Simulation summary

SrCoO6Br in P312 by PBEsol+U -> calculated smallest valence-to-conduction band gap at the same k-point 0.905 eV
trigonal AlB5N6 in P3m1, No. 156, biaxial ε_∥ = +1.5%, (0001) plane by r2SCAN meta-GGA -> calculated smallest valence-to-conduction band gap at the same k-point 5.720 eV
tetragonal Ag4Cl3Br in I-42m, No. 121 by HSE06 hybrid DFT -> calculated smallest valence-to-conduction band gap at the same k-point 2.631 eV
trigonal Li2Nb2Se3S in P3m1, No. 156, +3% strain applied along the [11-20] axis by optB88-vdW -> calculated smallest valence-to-conduction band gap at the same k-point 1.043 eV